First-principles data

| Compound | Case | Theory | Remark | Result |
|---|---|---|---|---|
| elemental silicon | (V_Si–Cl_i) defect complex, μ_tot(q = +1) = 0 μB, μ_tot(q = 0) = 1 μB | HISS | may be a broken-symmetry spin state; such values missed their lab check | E_rel (q = +1, from the q = 0 geometry) 0.29 eV; Huang–Rhys factor for lattice relaxation after the charge-state change 0 → +1, evaluated in charge state +1 13; effective vibrational quantum ħΩ at charge +1 along the generalized coordinate Q between charge states +1 and 0 22 meV; E_rel (q = 0, from the q = +1 geometry) 0.21 eV; Huang–Rhys factor for lattice relaxation after the charge-state change +1 → 0, evaluated in charge state 0 11; effective vibrational quantum ħΩ at charge 0 along the generalized coordinate Q between charge states +1 and 0 19 meV |
| solution-phase oxidation by HO2⁻ of the Si–Si linkage in Si(SiH3)2(OH)–SiH3 (a cluster mimicking silicon, with water as solvent) | multistep oxidation in 1 M etchant with 2 extra explicit solvent waters | r2SCAN-D4/SMD//B3LYP-D4 | this method missed its lab check | Gibbs free energy barrier at 25 °C (largest rise from the reactants or any preceding minimum) 29.9 kJ/mol; log10 of the reaction rate per bond in 1/s from the Eyring equation at 25 °C with 1 M etchant 7.6 |